Q: What does DFT (PBEsol) give for the (110) surface of Ti2TaMn (space group P4/mmm) (8.4 Å film)?
A: The calculated electronic band gap is 0.00 eV.

Q: What does r²SCAN+D3(BJ) give for a free-standing 2D crystal of TaV3Te8 (space group R-3m) (1 monolayer) (remark: doubtful: the cells may differ in a second way, such as a distortion that only some of them made, so their differences needn't come from the stated change)?
A: The energy of cleavage is 0.40 J m-2.

Task: estimate the DFT (PBEsol) result for hcp Co (0001) (slab thickness = 13.9 Å).
Answer: surface energy 2.52 J m-2
Measurements on Co (β (HCP), P63/mmc) find a mean surface energy of 2.1 J/m².

Q: What does MACE-MPA-0 (machine-learned potential) give for the (10-10) surface of LaPd2Ga (space group P63/mmc) (7.6 Å film)?
A: The surface energy is 1.22 J m-2.

Q: What does DFT (PBEsol) give for ilmenite-type ZnGeO3 (10-11) (slab thickness = 8.2 Å)?
A: The ionisation energy is 7.19 eV.

Q: What does HSE06 hybrid DFT give for the (11-20) surface of LiBa2CuP2 (space group P-6m2) (8.6 Å film)?
A: The surface energy is 0.69 J m-2.

Task: estimate the HSE06 hybrid DFT result for Ni5Cu (space group P-6m2).
Answer: magnetization M 0.73 μB/atom

Q: What does r²SCAN+D3(BJ)-ATM give for the neutral zinc vacancy (V_Zn) (next to 4 Te) in CdZn2STe2 (space group P3m1) (24-atom cell, chemical potentials of the pure elements) (remark: doubtful)?
A: The formation energy E_f is 2.62 eV.

Task: estimate the DFT (PBEsol) result for a film with its surfaces parallel to the (10-10) planes of SrLa2Cu6 (approximately 13 Å in thickness, {11-20}-oriented in the parent hexagonal frame, nickel in place of the outermost copper).
Answer: average distance from each atom to its closest neighbor 2.574 Å, separation of the outermost nuclei along the surface normal 10.58 Å and nearest-neighbor distance between a substituted site and the rest of the film 2.315 Å

Q: What does SCAN+rVV10 give for Ba2AgGa4Ge3 (space group C222)?
A: The DOS near E_F (about ±0.4 eV) is 0.342 states/eV per atom.

Task: estimate the SevenNet-l3i5 (machine-learned potential) result for PtPd5GeSi2 (space group Amm2).
Answer: volume 15.0 Å^3/atom

Q: What does rev-vdW-DF2 give for rock-salt ThC (001) (space group Fm-3m) (slab thickness = 10.6 Å)?
A: The work function Φ is 3.20 eV.

Q: What does DFT (PBEsol) give for Ba5CaAs6 (space group Amm2) (remark: doubtful: the gap is so narrow that the bands may be inverted)?
A: The effective mass of electrons is 0.26 m_0.

Q: What does DFT (PBEsol) give for MnNi3Ga2 (10-10) (space group P-3m1) (slab thickness = 14.0 Å)?
A: The surface energy is 1.94 J m-2.

Task: estimate the PET-OMAD-S (machine-learned potential) result for lead on the aluminum site (Pb_Al) in LaPt3Al2 (space group P6/mmm) (on 1 of 12 sublattice sites).
Answer: substitution energy 2.43 eV

Q: What does HSE06 hybrid DFT give for Ag substituting for W in WP2 (space group C2/m) (6.25% Ag)?
A: The DOS near E_F (about ±0.4 eV) is 0.208 states/eV per atom.